First-principles data

formula, method, remark, "Ead, free-atom reference (negative for exothermic adsorption) [eV]"
lone Au ad-atom on Ru(10-10), RPBE, the same calculation in r2SCAN+rVV10 missed its lab check on metal adatoms; the program warned about an electronic state; the slab's magnetism may be an artefact, -2.917